{"formula": "SiO2(0001) (α-quartz) with a surface hydroxyl density of 9.7 nm⁻² in the form of geminal silanols", "case": "etch step (*O)2SiF2 + HF(g) + H2O(g) → (*O)SiF3 + *OH + H2O(g) (HF breaking the Si-O back bond, with H2O as the proton's relay), in-plane supercell area: 1.44 nm2", "xc": "ωB97M-V//r²SCAN+rVV10", "remark": "r2SCAN+rVV10 missed its lab check on barriers; a higher saddle may lie on the way; a lower path may exist; the saddle covers only a later part of the step; the saddle covers only part of the step", "reverse barrier (from the adsorbed products) [eV]": 0.56}
{"formula": "aqueous conversion of [Ti(C3H3O4)2(OH)2(H2O)] (distorted octahedral, singlet, ligand bound by 3 carboxyl O, protonated at carboxyl O ×2) to [Ti(C3H2O4)(C3H3O4)(OH)(H2O)] (octahedral, singlet, ligand bound by 4 carboxyl O, protonated at carboxyl O)", "case": "balanced by liquid water; ligand, in any protonation state: malonate", "xc": "LC-ωPBE-D3(BJ)/SMD//B3LYP-D4 with no outer waters", "remark": "not checked against measurements", "standard Gibbs energy change at 25 °C [kJ/mol]": -2.2}